First-principles data

When SrCaZr₂Nb₄O₁₆ in C2 is calculated with WC (remark: doubtful: it includes the strain energy of another functional's geometry), the energy of mixing from CaZrNb2O8 and SrZrNb2O8 in the C2 structure is 1.357 meV/atom.